DFT results

Calculations on V₂SnSrO₈ (space group P-3m1) with rSCAN (remark: doubtful: it includes the strain energy of another functional's geometry) yield a formation energy per atom of -2.60 eV atom⁻¹.
Calculations on InLi₂RbBr₅Cl (space group P1) with DFT (r2SCAN) yield an ω_max(Γ) of the simulation cell of 281.9 cm-1 and an excess enthalpy over a mechanical mixture of R-3 RbLi₂InCl₆ and R-3 RbLi₂InBr₆ of 0.880 meV per atom.
With hybrid DFT (HSE06), we obtain for RhIr₂Ta₃Zr₆ (space group Cmmm) (under biaxial strain of +2.25% in the (100) plane) a cell volume per atom of 19.4 Å³ per atom.
With DFT-PBEsol, we obtain for HfZr7Si4 (space group Amm2) a bulk modulus B0 of 136 GPa.
With PET-MAD-S 1.6 (machine-learned potential), we obtain for AuNaTe (space group F-43m) a lowest ω_opt(Γ) (< 0 if imaginary) of -25.81 cm-1.
With DFT-PBEsol, we obtain for Ir2PdZn4 (space group I4/mmm) a near-Fermi-level density of states (DOS, window half-width ≈ 0.2 eV) of 0.216 states/eV per atom, a Voigt–Reuss–Hill shear modulus of 74.76 GPa, an E_VRH of 196.3 GPa, a C11 of 224.7 GPa, a C12 of 144.3 GPa and a C13 of 145.6 GPa.
With PET-MAD-S 1.6 (machine-learned potential), we obtain for Ga₂TiZn (space group P4/mmm) (using the MgTiGa₂ cell parameters) a lowest ω_opt(Γ) (< 0 if imaginary) of 114.7 cm-1.
With r2SCAN+D3(BJ), we obtain for Si₂TiS₃Se₃ (space group P3m1) (remark: without LO-TO splitting) an ω_max(Γ) of 530 cm-1.
With r2SCAN+D3(BJ), we obtain for RbTaOIBr3 (space group P1) a cell volume per atom of 30.1 Å³ per atom.
With PET-OMat-S (machine-learned potential), we obtain for GeSi₈C (space group R3m) (under biaxial strain of +1% in the (10-10) plane) (remark: without LO-TO splitting) an ω_max(Γ) of 717 cm-1.
With DFT-PBEsol, we obtain for InTlCs₂Te₂ (space group Pm) ((1,1) superlattice) a Debye characteristic temperature from elastic data of 99.81 K.
Calculations on Al₄GaN₂Sb₃ (space group I-4m2) with hybrid DFT (HSE06) yield a near-Fermi-level density of states (DOS, window half-width ≈ 0.2 eV) of 0.282 states/eV per atom.
With DFT (r2SCAN), we obtain for BaHOBr (space group P6₃mc) a calculated direct gap Eg,dir of 5.151 eV.
Calculations on SnZr₂N (space group R-3m) with hybrid DFT (HSE06) yield a calculated band gap Eg of 0.00 eV.
With r2SCAN+D3(BJ), we obtain for HfSeTe (space group P3m1) (+1.2% uniaxial strain along [11-20]) an average strain perpendicular to the loading direction of -0.229 %.
Calculations on Ru₅V (space group Cmmm) (using the VNi₅ cell parameters) with DFT-PBEsol yield a lowest ω_opt(Γ) (< 0 if imaginary) of 226.2 cm-1.